We ran vdW-DF2 on Zr(NMe2)4 (TDMAZ) adsorbed on the pristine Ti(0001) surface (non-dissociative adsorption, θ = 0.84 nm⁻²) (remark: may include a change of the slab's magnetic state; at best metastable, as a reacted form is lower in r2SCAN+rVV10) and found that its length of the shortest adsorbate-to-surface Zr-Ti bond is 3.01 angstrom.